[DFT-r2SCAN] TiNi5 [Cmmm]: atomic volume = 11 A^3/atom
[DFT-r2SCAN] La2Co2Si3Ge3 [Pmn21], 2 + 2 superlattice: atomic volume = 18 A^3/atom
[DFT-PBEsol] CoIrNb2Ni8 [Pmn21, No. 31], 2/2 superlattice: atomic volume = 12 A^3/atom
[DFT-HSE06] MgO2Zn [P3m1, No. 156], 3/3 superlattice: atomic volume = 12 A^3/atom
[SG4] AgAsS [Pnma]: atomic volume = 23 A^3/atom
[DFT-r2SCAN] Ge2HfO8Ti [I-4, No. 82], 1/1 superlattice: atomic volume = 10 A^3/atom
[rVV10] NbSSe [R3m, No. 160], 1/1 superlattice: atomic volume = 21 A^3/atom